First-principles data

Q: What does PBE give for YB (space group R-3m)?
A: The calculated density is 4.83 g/cm³, the cohesive energy is 5.62 eV per atom and the DOS(E_F) is 0.87 per eV per atom.

Task: estimate the r2SCAN result for hexagonal B6C3GdTh2 (space group P6/mmm, no. 191).
Answer: heat of formation -0.60 eV per atom

Q: What does HSE06 give for orthorhombic HfO3Yb (space group Pnma, no. 62)?
A: The magnetization M is 0.00 μB/atom.

Q: What does HSE06 give for orthorhombic GeK2Na2PbZn2 (space group Pmmn, no. 59)?
A: The calculated smallest direct gap is 0.35 eV.

Q: What does r2SCANh give for orthorhombic ordered In0.5Al0.5P (space group Pmc2_1, no. 26)?
A: The heat of formation is -0.57 eV per atom.

Task: estimate the PBE result for cubic CuOs3Ta4 (space group Im-3m, no. 229).
Answer: calculated density 17.61 g/cm³, decomposition energy ΔE_d (compound minus competing phases) 118 meV per atom, cohesive energy 7.81 eV per atom and DOS(E_F) 1.02 per eV per atom

Task: estimate the PBE result for cubic Co2VZn (space group Fm-3m, no. 225).
Answer: magnetization M 0.00 μB/atom

Task: estimate the r2SCAN+rVV10 result for rhombohedral Ca2Cl6Pb (space group R-3m, no. 166).
Answer: heat of formation -2.30 eV per atom

Task: estimate the r2SCAN+rVV10 result for orthorhombic AgRb2S4V (space group Fddd, no. 70).
Answer: ΔE for S(s) release 0.53 eV per atom and first-step mass loss due to S release 6.2 %

Task: estimate the r2SCAN+U result for Cs2MgFeO4 (space group I-4).
Answer: magnetization M 0.00 μB/atom

Task: estimate the r2SCAN result for Ca3Ir4Si4 (space group I-43m).
Answer: calculated density 8.14 g/cm³, decomposition energy ΔE_d (compound minus competing phases) -23 meV per atom, cohesive energy 5.82 eV per atom and DOS(E_F) 0.46 per eV per atom

Q: What does PBE give for orthorhombic Cu4Ge4Tm3 (space group Immm, no. 71)?
A: The G-modulus is 68 GPa and the Young's modulus of elasticity is 167 GPa.

Task: estimate the r2SCAN+U result for orthorhombic K2O10PV3 (space group Pna2_1, no. 33).
Answer: average volume per atom 14.1 Å³/atom

Task: estimate the r2SCAN+rVV10 result for tetragonal LaRbTe4 (space group P4/nbm, no. 125).
Answer: exothermicity of the O2 uptake reaction 6.97 eV per molecule and relative mass taken up as O2 in the first step 1.3 %

Q: What does r2SCAN give for Li2TiO3 (space group C2/c)?
A: The V_ox vs. Li is 3.61 V, the specific capacity for lithium removal in the first oxidation step is 488 mAh/g and the specific capacity for the first step of reduction by lithium is 81 mAh/g.

Task: estimate the r2SCAN result for tetragonal GaKTe2 (space group I-42d, no. 122).
Answer: heat of formation -0.81 eV per atom

Task: estimate the r2SCAN result for orthorhombic FeO4P (space group C222, no. 21).
Answer: magnetization M 0.00 μB/atom

Q: What does DD-r2SCANH with spin-orbit coupling give for CsCuCdSe2 (space group I-4m2)?
A: The calculated energy band gap is 2.37 eV.

Q: What does r2SCAN give for orthorhombic ordered WTe0.5Se0.5S (space group Pmn2_1, no. 31)?
A: The average volume per atom is 21.4 Å³/atom.

Task: estimate the r2SCAN result for trigonal Cr3La5O18Tc3 (space group P3, no. 143).
Answer: magnetization M 0.00 μB/atom

Q: What does r2SCAN+rVV10 give for Ba2SnOS3 (space group Ama2)?
A: The calculated energy band gap is 2.37 eV.

Q: What does r2SCAN give for α-AgS2Sb (space group C2/c, no. 15)?
A: The r2SCAN-calculated ε_inf is 9.27.

Task: estimate the r2SCAN+rVV10 result for tetragonal Cl6GdK2Na (space group I4/m, no. 87) (remark: the crystal is unstable).
Answer: hydrolysis energy (forming HCl) 0.00 eV per H₂O

Task: estimate the r2SCAN result for orthorhombic O4PtTi (space group Imma, no. 74).
Answer: magnetization M 0.00 μB/atom

Task: estimate the PBE result for cubic ordered Ba0.5Sr0.5O3 (space group Pm-3, no. 200).
Answer: highest magnetic moment on any atom 0.22 μ_B, magnetization 0.19 T, Fermi-level spin polarization magnitude 100 % and E(lowest non-FM order) − E(FM) 8 meV per magnetic atom

Task: estimate the r2SCAN result for LiAc2TaO6 (space group R-3).
Answer: average volume per atom 13.3 Å³/atom

Task: estimate the HSE06 result for orthorhombic GaLaO3 (space group Pnma, no. 62).
Answer: calculated smallest direct gap 5.56 eV, calculated density 7.22 g/cm³ and decomposition energy ΔE_d (compound minus competing phases) 9 meV per atom
Experiment gives it a band gap of 4.4 eV (orthorhombic perovskite) and a density of 7.208 g/cm³ (perovskite, from unit-cell volume).

Q: What does r2SCAN give for cubic FeH6Mn2 (space group Fm-3m, no. 225)?
A: The highest magnetic moment on any atom is 3.96 μ_B, the magnetization is 0.00 T and the E(lowest non-FM order) − E(FM) is -181 meV per magnetic atom.

Task: estimate the r2SCAN result for hexagonal Ge2Ni9Ti8 (space group P-6m2, no. 187).
Answer: calculated density 7.04 g/cm³, decomposition energy ΔE_d (compound minus competing phases) 68 meV per atom, cohesive energy 5.04 eV per atom and DOS(E_F) 0.81 per eV per atom

Q: What does r2SCAN give for orthorhombic B5CTa4 (space group Cmcm, no. 63)?
A: The heat of formation is -0.73 eV per atom.

Task: estimate the PBE result for Ruddlesden-Popper Eu2O4Ti.
Answer: heat of formation -3.07 eV per atom

Task: estimate the r2SCAN result for monoclinic Lu2O5Sr2 (space group P2_1/m, no. 11).
Answer: magnetization M 0.00 μB/atom